First-principles data

At the r²SCAN level, an Al vacancy near the interface of SiO2 on the polar faces of Al0.25Ga0.75N (5.9 Å into the Al0.25Ga0.75N from interface 1, the metal face, (0001), of Al0.25Ga0.75N against SiO2, at a site bonded to 4 N, Fermi level at the VBM of Al0.25Ga0.75N, against fcc Al) (remark: one site in one model; the defect moves or rebonds away from this site; not converged with the cell's size; not checked against measurements) shows a defect formation energy E_f for q = +2 of 8.85 eV.
According to HSE, a complex of substitutional vanadium on the Si site and a vacant C site in 4H-SiC (4H polytype, charge -2, spin 1/2, on the hexagonal site of C and the quasi-cubic site of Si, about Cs symmetry, nucleus: V with 3 C at 2.12 to 2.26 Å and 3 Si at 2.49 to 2.59 Å, part of the defect and with the most spin) (remark: not checked against measurements) has a CQ(⁵¹V) of 6.68 MHz and an EFG asymmetry (Vxx − Vyy)/Vzz of 0.67.
At the LAK on r2SCAN geometries level, an In atom (bonded to 4 O and 1 H; to 5 O without the defect; 1.83 Å from the defect) at an O vacancy holding two H (charge 0; as two H on metals; the missing O was bonded to 4 In; nearest metals In at 2.1 Å, In at 2.2 Å, In at 2.4 Å, In at 2.6 Å and In at 3.8 Å) in amorphous In-Ga-Zn oxide (In:Ga:Zn = 3:1:1) (remark: such values missed their lab check, which had only other elements; a learned potential made the glass; the structure isn't a minimum in HSE06) shows a quadrupole coupling constant C_Q of ¹¹⁵In of 245 MHz.
According to LDA on PBEsol geometries, copper atoms randomly occupying hafnium lattice sites in hafnium nitride (HfN) [Fm3̄m] (6% of Hf sites, equivalent to 2.9 per 100 total lattice sites) has a g(EF), electronic density of states per atom at the Fermi level of 0.28 states/(eV atom).
At the LAK on r2SCAN geometries level, an O atom (bonded to 1 In and 2 Ga; 2.96 Å from the defect) at interstitial H (charge -1; as a hydroxyl; nearest metals Ga at 2.3 Å, Ga at 2.8 Å, Ga at 2.8 Å, Ga at 2.8 Å and Ga at 3.2 Å) in amorphous In-Ga oxide (In:Ga = 1:5) (remark: such values missed their lab check; a learned potential made the glass; the structure isn't a minimum in HSE06; metals trap two of the electrons, and in HSE06 such forms are almost never as stable as charge +1) shows an oxygen-17 quadrupolar coupling C_Q of 4.93 MHz.
According to PBEsol on HSE06 geometries, substitutional Co on the La site in hexagonal La₂O₃ (charge +3, spin 5/2, about Cs symmetry, nucleus: O with 1 Co at 1.83 Å and 3 La at 2.40 to 2.44 Å, 1.83 Å from the atom with the most spin) (remark: a lower, rearranged state exists; not a gapped ground state in this method) has an isotropic hyperfine parameter a for ¹⁷O of -10.7 MHz, a ¹⁷O anisotropic hfi parameter (A∥ − a)/2 of -3.07 MHz, a nuclear quadrupole coupling constant of ¹⁷O of -3.11 MHz and a N↑ − N↓ in the atom's Voronoi cell of 0.344 electrons.
According to r2SCAN+rVV10, the etch step (*Ge)3GeH + F(g) → (*Ge)3Ge• + HF(g) (F• taking H) on Ge(111):H (1 H per top Ge) (A_cell = 1.25 nm²) (remark: its k-points omit Γ, so the gap may be too wide) has a slab HOMO energy vs. vacuum before the reaction step of -4.69 eV, a slab conduction band minimum (CBM) including surface states, relative to vacuum, before reaction of -3.21 eV, a highest occupied eigenvalue of the reacted slab, referenced to the vacuum level, with no gas-phase products present of -4.71 eV and a lowest unoccupied orbital energy ε_LUMO of the slab relative to E_vac (post-step, any volatile product removed) of -4.13 eV.
At the transition-state theory with Eckart tunneling on ωB97M-V//ωB97X-D3(BJ) level, the gas-phase abstraction Ru(PhEt)(chd) + F → Ru(cyclo[C(CH2CH2)CHCHCHCHCH])(chd) + HF (PhEt: ethylbenzene, chd: 1,3-cyclohexadiene) (remark: not checked against measurements; in ωB97M-V at 300 °C it's limited by collisions, so only an upper bound; overstated, as the saddle lies below the reactants) shows a log10 of the high-pressure-limit rate constant (cm³ molecule⁻¹ s⁻¹) at 100 °C of -9.3, a log10 of the high-pressure-limit rate constant (cm³ molecule⁻¹ s⁻¹) at 200 °C of -9.2, a log10 of the high-pressure-limit rate constant (cm³ molecule⁻¹ s⁻¹) at 300 °C of -9.2 and a log10 of the high-pressure-limit rate constant (cm³ molecule⁻¹ s⁻¹) at 400 °C of -9.2.
At the r²SCAN level, a Ga atom (bonded to 4 O; 3.90 Å from the defect) at an O vacancy (charge +2; the missing O was bonded to 1 In and 2 Ga; nearest metals Ga at 2.0 Å, In at 2.1 Å, In at 2.8 Å, Ga at 3.0 Å and Ga at 3.1 Å) in a-InGaZnO₄ obtained at a quenching rate of 270 K ps⁻¹ (remark: such values missed their lab check; a learned potential made the glass) shows a C_Q(⁷¹Ga) of 9.3 MHz and an electric-field-gradient (EFG) asymmetry η of 0.82.
At the r²SCAN level, N trapped at a vacancy of Al in V2AlC [P63/mmc] (N next to 2 Al and 2 V) shows a shortest N-Al interatomic distance of 1.91 angstrom, a shortest N-V interatomic distance of 1.95 angstrom and an off-center displacement of N from the vacancy at the nearest ideal Al site of 1.53 angstrom.
According to HSE06 on r2SCAN geometries, an O atom (bonded to 2 Ga and 1 Zn; 3.65 Å from the defect) at interstitial H (charge -1; as H on metal; nearest metals Ga at 1.5 Å, Zn at 2.1 Å, Ga at 2.7 Å, Zn at 2.9 Å and Ga at 3.1 Å) in amorphous Ga-Zn oxide (Ga:Zn = 1:1) (remark: such values missed their lab check; a learned potential made the glass; usually not the lowest form at this charge) has an oxygen-17 quadrupolar coupling C_Q of 5.48 MHz.
According to DD-r2SCAN, a Ge–Si defect pair (Ge_{Si}–Siᵢ) in diamond cubic Si [Fd3̄m] (spin magnetic moments of 0 and 1 μB in charge states +2 and +1, respectively) (remark: one charge is never the lowest (negative U)) has an offset ΔQ of the potential energy curve minima for charge states +2 and +1 of 3.06 amu^½ Å and a maximum displacement of any atom between the q = +2 and q = +1 geometries of 0.51 angstrom.